formula & system & theory & remark & atoms-in-molecules (AIM) charge on the Na undergoing attack [e] & Bader charge on the leaving O atom [e] & partial charge (Bader) on the attacking H of the molecule [e] & Bader charge on the transferred H atom [e] \\
\hline
glassy Na2Si2O5 & reaction Na-O + H2 → Na-H + H-O of one molecule with one Na-O bond, one representative 2.24 Å Na–O bond, attacked Na bonded to 5 O, leaving O bonded to 1 Si and 3 Na at 86°, 116° and 120° to the bond, molecule beside it, before reaction & r²SCAN+rVV10 & a learned potential made the glass; other bonds change too & 0.88 & -1.60 & -0.05 & 0.05 \\